Simulation summary

At the MACE-MPA-0 (machine-learned potential) level, YInCu2O2Se2 (P4mm) shows an enthalpy of formation of -1.32 eV atom⁻¹.